NiGaAl in F4̄3m (on the lattice of CuGaAl) was studied in r2SCAN, where its net magnetic moment μ equals 0.00 μB per atom. Within LDA, CeAu₂Mg in Fm3̄m is found to have a net magnetic moment μ of 0.12 μB per atom. Ti₂CuPd₅ in I4/mmm was studied in LDA, where its net magnetic moment μ equals 0.11 μB per atom. Within r2SCAN, CaVZnF6 in P312 (+3.6% biaxial strain in the (0001) plane) is found to have a net magnetic moment μ of 0.33 μB per atom. Within r2SCAN, Ti₃Ge in Pm3̄n (on the lattice of Ti3Sn) is found to have a net magnetic moment μ of 0.87 μB per atom. Within WC, MnMoN₂ in P6₃/mmc (remark: not the ground state) is found to have a net magnetic moment μ of 1.23 μB per atom. Within r2SCAN, Ag₂FeBr₄ in Cmmm is found to have a net magnetic moment μ of 0.57 μB per atom. Within PBEsol+SOC, HfAuCoZn in F-43m (remark: not the ground state) is found to have a net magnetic moment μ of 0.23 μB per atom. Within HSE06+SOC, ZrVI₆ in P3̄1m (remark: not the ground state) is found to have a net magnetic moment μ of 0.38 μB per atom. Within BEEF-vdW, SrIrFeGe₂ in I4̄m2 is found to have a net magnetic moment μ of 0.19 μB per atom. Mn3Pt in Pm-3m was studied in rMS-RPBEl, where its net magnetic moment μ equals 0.81 μB per atom. Within MS-PBEl, FeRh₂In in Fm3̄m is found to have a net magnetic moment μ of 1.09 μB per atom. SrMn₂Sb₂ in P3̄m1 was studied in MS-B86bl (remark: not the ground state; doubtful: it relaxed to a cell whose proportions differ from the given one's by over 8%), where its net magnetic moment μ equals 1.96 μB per atom. Within LDA, TaNiRhZn in I4̄m2 (on the lattice of TaIrRhZn) is found to have a net magnetic moment μ of 0.00 μB per atom. Within HSE06, Nb2MoCo in P4/mmm (+3.6% uniaxial strain along [001], other dimensions held) is found to have a net magnetic moment μ of 0.37 μB per atom. Mn4FeNi3 in Fmm2 was studied in r2SCAN (remark: doubtful: the cell isn't fully relaxed), where its net magnetic moment μ equals 0.53 μB per atom.